Te$_{3}$Se$_{4}$ in C2/m, valence-band holes by r2SCAN+SOC (remark: The undoped crystal's own electrons and holes change the coefficient by 10 μV/K or more up to 10²¹ per cm³ at 300 K, up to 10²¹ at 600 K and up to 10²¹ at 900 K, and the second set's often at heavier doping and lower temperature too. Those values, of which some even have their sign reversed, hang on the overlap, and on giving electrons and holes the same relaxation time. r2SCAN can close a real gap. HSE06 gives these bands no gap) -> Seebeck coefficient at 300 K (doping 1e+18 per cm³) 0 μV/K, Seebeck coefficient at 300 K (doping 1e+19 per cm³) 0 μV/K, Seebeck coefficient at 300 K (doping 1e+20 per cm³) -1 μV/K, Seebeck coefficient at 300 K (doping 1e+21 per cm³) -6 μV/K